PET-OMAD-S (machine-learned potential) run on Sc3RhPd2Ga3 [No. 189] finished: softest optical mode frequency at q = 0 (negative if unstable) = 98.93 cm-1
MACE-MPA-0 (machine-learned potential) run on W2AlPt [No. 47] finished: softest optical mode frequency at q = 0 (negative if unstable) = 42.21 cm-1
DFT-r2SCAN run on Co4InSn2Sb [No. 139] finished: softest optical mode frequency at q = 0 (negative if unstable) = -113.3 cm-1
MACE-MPA-0 (machine-learned potential) run on TaPt2Al5 [No. 139] finished: softest optical mode frequency at q = 0 (negative if unstable) = 56.32 cm-1
PET-OMat-S (machine-learned potential) run on TaAg2Al5 [No. 139] finished: softest optical mode frequency at q = 0 (negative if unstable) = 74.07 cm-1
MACE-MPA-0 (machine-learned potential) run on MgBi2O6 [No. 12] finished: softest optical mode frequency at q = 0 (negative if unstable) = 79.47 cm-1
SevenNet-l3i5 (machine-learned potential) run on V6AgSe8 [No. 148] finished: softest optical mode frequency at q = 0 (negative if unstable) = -31.98 cm-1
PET-OMAD-S (machine-learned potential) run on Mg3YTe4 [No. 65] finished: softest optical mode frequency at q = 0 (negative if unstable) = 43.75 cm-1
EAM (force field) run on Pd2PtNi3 [R-3m] finished: softest optical mode frequency at q = 0 (negative if unstable) = 68.99 cm-1
DFT-r2SCAN run on ordered Ge0.5Si0.5O2 [No. 65] finished: softest optical mode frequency at q = 0 (negative if unstable) = 195.7 cm-1, average high-frequency dielectric constant = 3.608, n_∞ (orientational average) = 1.899
PET-MAD-S 1.6 (machine-learned potential) run on ordered Hg0.2Mg0.8S0.2Se0.8 [No. 160] finished: softest optical mode frequency at q = 0 (negative if unstable) = 24.72 cm-1
MACE-MPA-0+D3(BJ) (machine-learned potential) run on C3H3IN2O3 [P21/m], at 4.5 GPa finished: softest optical mode frequency at q = 0 (negative if unstable) = 52.14 cm-1
SevenNet-l3i5 (machine-learned potential) run on FePtNi [No. 38] (remark: doubtful: it relaxed to a cell whose proportions differ from the given one's by over 8%) finished: softest optical mode frequency at q = 0 (negative if unstable) = 61.02 cm-1
PET-OMat-S (machine-learned potential) run on Y5As4Te [No. 71] finished: softest optical mode frequency at q = 0 (negative if unstable) = 63.60 cm-1
EAM (force field) run on FeNi5Al2 [I4/mmm] finished: softest optical mode frequency at q = 0 (negative if unstable) = 74.44 cm-1
MACE-MPA-0 (machine-learned potential) run on Ag7Ga [No. 69] finished: softest optical mode frequency at q = 0 (negative if unstable) = 53.80 cm-1
HSE06+D3 run on CO2-III [No. 64] finished: softest optical mode frequency at q = 0 (negative if unstable) = 59.15 cm-1
SevenNet-0 (machine-learned potential) run on Pb2HgSnS4 [No. 25] finished: softest optical mode frequency at q = 0 (negative if unstable) = -100.5 cm-1
DFT-PBEsol run on CuNi7Sn8 [No. 164] finished: softest optical mode frequency at q = 0 (negative if unstable) = 64.27 cm-1
MACE-MPA-0 (machine-learned potential) run on ZnPb2SnTe4 [No. 10] finished: softest optical mode frequency at q = 0 (negative if unstable) = -48.58 cm-1
PET-OMAD-S (machine-learned potential) run on LiAlS2 [I-42d] finished: softest optical mode frequency at q = 0 (negative if unstable) = 127.2 cm-1
MACE-MPA-0 (machine-learned potential) run on Ni2PbGa2 [No. 194] finished: softest optical mode frequency at q = 0 (negative if unstable) = 48.56 cm-1
MACE-MPA-0 (machine-learned potential) run on SnGe3Si6 [R3m] finished: softest optical mode frequency at q = 0 (negative if unstable) = 49.72 cm-1
DFT-PBEsol run on Au2GeSe3 [No. 8] finished: softest optical mode frequency at q = 0 (negative if unstable) = -79.23 cm-1